{"formula": "acetylacetone (enol) adsorbed on amorphous Si2N2O with 1.7 NH2, 3.4 OH and 3.4 NH per nm²", "case": "0.85 intact molecules per nm²", "xc": "HSE06-D3//r²SCAN+rVV10", "remark": "not checked against measurements; one small patch, and a learned potential made the glass; the surface is metastable, as it has a lower form", "E_ads (negative for stable adsorption) [eV]": -0.87}
{"formula": "HfCl4 on the clean bixbyite Y2O3(111) surface", "case": "0.52 intact molecules per nm²", "xc": "RPA@PBEsol//r²SCAN+rVV10", "remark": "not checked against measurements; at best metastable, as a reacted form is lower in r2SCAN+rVV10", "E_ads (negative for stable adsorption) [eV]": -3.61}
{"formula": "EtCOOH adsorbed on a free monolayer of MoS2", "case": "0.72 intact molecules per nm²", "xc": "ωB97M-V//r²SCAN+rVV10", "remark": "not checked against measurements", "E_ads (negative for stable adsorption) [eV]": -0.45}
{"formula": "MeOH adsorbed on bare cubic TaN(100), distorted", "case": "coverage 0.65 per nm², intact", "xc": "RPA@PBEsol//r²SCAN+rVV10", "remark": "not checked against measurements; the thin slab distorts; the surface is metastable, as it has a lower form", "E_ads (negative for stable adsorption) [eV]": -1.02}
{"formula": "CuI/Cu(111)", "xc": "r²SCAN+rVV10//rev-vdW-DF2", "remark": "the same calculation in rev-vdW-DF2 missed its lab check", "adsorption energy (negative values indicate binding) [eV]": -3.13, "formation energy (reference species: Cu(s), HI(g), H2(g)) [eV]": -1.12}
{"formula": "CO adsorbed on hydroxylated monoclinic HfO2(-111), with 2.3 terminal OH, 2.3 bridging OH and 2.3 H2O per nm²", "case": "coverage 0.76 per nm², intact", "xc": "ωB97M-V//r²SCAN+rVV10", "remark": "not checked against measurements", "E_ads (negative for stable adsorption) [eV]": -0.42}
{"formula": "Si2Cl6 on free-standing single-layer h-BN", "case": "0.74 intact molecules per nm²", "xc": "RPBE-D3//r²SCAN+rVV10", "remark": "not checked against measurements", "E_ads (negative for stable adsorption) [eV]": -0.41}
{"formula": "adsorbed AlCl3 on rutile SnO2(110) after fluorination to 4.7 terminal plus 4.7 bridging F per nm²", "case": "0.78 intact molecules per nm²", "xc": "HSE06-D3//r²SCAN+rVV10", "remark": "not checked against measurements; the gap nearly closes, so it's sensitive to the cell and method; depends on the slab's thickness; counts from the monomer, though the vapour can be largely dimers; at best metastable, as a reacted form is lower in r2SCAN+rVV10", "E_ads (negative for stable adsorption) [eV]": -1.32}
{"formula": "SiH4 adsorbed on Cl-terminated Ge(111), with one Cl on each top Ge atom", "case": "0.80 intact molecules per nm²", "xc": "rev-vdW-DF2//r²SCAN+rVV10", "remark": "not checked against measurements", "E_ads (negative for stable adsorption) [eV]": -0.14}
{"formula": "EtCpH adsorbed on hydroxylated α-Al2O3(0001), with 15.3 bridging OH per nm²", "case": "coverage 0.73 per nm², intact", "xc": "RPBE-D3//r²SCAN+rVV10", "remark": "not checked against measurements", "E_ads (negative for stable adsorption) [eV]": -0.79}
{"formula": "MeOH adsorbed on α-quartz SiO2(0001) with 9.7 geminal silanols per nm²", "case": "0.70 intact molecules per nm²", "xc": "rev-vdW-DF2//r²SCAN+rVV10", "remark": "the same calculation in r2SCAN+rVV10 missed its lab check", "E_ads (negative for stable adsorption) [eV]": -0.61}
{"formula": "NO adsorbed at the bare (-111) face of monoclinic ZrO2", "case": "0.75 intact molecules per nm²", "xc": "r²SCAN+rVV10", "remark": "not checked against measurements", "E_ads (negative for stable adsorption) [eV]": -0.54}
{"formula": "SiI3OC(CH3)(CHC(CH3)(O))/IrSi(011) (Si-terminated, cell axes b < a < c)", "xc": "RPBE//rev-vdW-DF2", "remark": "the same calculation in rev-vdW-DF2 missed its lab check; a lower, chelated state may have been missed", "adsorption energy (negative values indicate binding) [eV]": -0.40, "E_f vs. CH4(g), H2O(g), SiH4(g), HI(g) and H2(g) [eV]": 4.03}
{"formula": "TiCl4 on clean In0.5Ga0.5As(110)", "case": "0.69 intact molecules per nm²", "xc": "rev-vdW-DF2//r²SCAN+rVV10", "remark": "the same calculation in r2SCAN+rVV10 missed its lab check; the alloy is an ordered stand-in", "E_ads (negative for stable adsorption) [eV]": -0.81}
{"formula": "Al(CH3)3 adsorbed on Al/Ni-terminated NiAl(110) precovered with 1.2 iPr-amd per nm²", "case": "1.64 nm² cell, iPr-amd: N,N'-diisopropylacetamidinate", "xc": "optB88-vdW//rev-vdW-DF2", "remark": "the same calculation in rev-vdW-DF2 missed its lab check on clean surfaces", "adsorption energy (negative values indicate binding) [eV]": -0.61}
{"formula": "Al(CH3CH(CH2)CH3)2(CH3O) adsorbed on Al-terminated Al3Ta(110)", "xc": "rev-vdW-DF2", "remark": "this method missed its lab check; a bond is so stretched that an adsorbate may be little more than its pieces; some starts fell apart, so it may be short-lived", "adsorption energy (negative values indicate binding) [eV]": -2.35, "ΔE_form (ref. Al(s), CH4(g), H2O(g), H2(g)) [eV]": 3.19}
{"formula": "AlCl3 adsorbed on AlN(10-10), with one F on each top Al and one H on each top N", "case": "coverage 1.08 per nm², intact", "xc": "r²SCAN+rVV10", "remark": "not checked against measurements; counts from the monomer, though the vapour can be largely dimers", "E_ads (negative for stable adsorption) [eV]": -1.40}
{"formula": "octafluorocyclobutane adsorbed on bare C54-TiSi2(001)", "case": "0.64 intact molecules per nm²", "xc": "r²SCAN+rVV10", "remark": "not checked against measurements; the thin slab distorts; the surface is metastable, as it has a lower form; at best metastable, as a reacted form is lower in r2SCAN+rVV10", "E_ads (negative for stable adsorption) [eV]": -0.48}
{"formula": "SiMe3(NEt2) adsorbed on Mo(110), with half a layer of O in threefold hollows (2×1)", "case": "coverage 0.89 per nm², intact", "xc": "r²SCAN+rVV10", "remark": "not checked against measurements", "E_ads (negative for stable adsorption) [eV]": -0.98}
{"formula": "HF on clean GaSb(110)", "case": "0.63 intact molecules per nm²", "xc": "r²SCAN+rVV10", "remark": "this method missed its lab check", "E_ads (negative for stable adsorption) [eV]": -0.46}
{"formula": "W(CO)6 adsorbed on Si(111), with one H on each top Si atom", "case": "coverage 0.87 per nm², intact", "xc": "RPBE-D3//r²SCAN+rVV10", "remark": "not checked against measurements", "E_ads (negative for stable adsorption) [eV]": -0.33}
{"formula": "RuCp2 adsorbed on Ru(0001), with a quarter layer of O in hcp hollows (2×2)", "case": "0.99 intact molecules per nm²", "xc": "vdW-DF2", "remark": "not checked against measurements", "E_ads (negative for stable adsorption) [eV]": -0.60}
{"formula": "HfBr4 adsorbed at the bare (001) face of monoclinic WO3", "case": "0.92 intact molecules per nm²", "xc": "ωB97M-V//r²SCAN+rVV10", "remark": "not checked against measurements", "E_ads (negative for stable adsorption) [eV]": -1.64}
{"formula": "HCHO adsorbed on the clean Ir(111) surface", "case": "0.98 intact molecules per nm²", "xc": "rev-vdW-DF2", "remark": "the same calculation in r2SCAN+rVV10 missed its lab check; at best metastable, as a reacted form is lower in r2SCAN+rVV10", "E_ads (negative for stable adsorption) [eV]": -0.96}